Task: estimate the HSE06 hybrid DFT result for Hg substituting for Al in Ga5AlAs2Sb4 in Pm (1 in 4).
Answer: theoretical max. energy gap near EF 0.396 eV and theoretical electronic gap between occupied and empty levels 0.000 eV